## Sc2AsS (space group R-3m)
SevenNet-0 (machine-learned potential) results
K0: 77 GPa

## SrCa2Mg9 (space group R-3m), Sc substituting for Ca, 1 in 8
GGA-PBEsol results
energy of substitution: 0.67 eV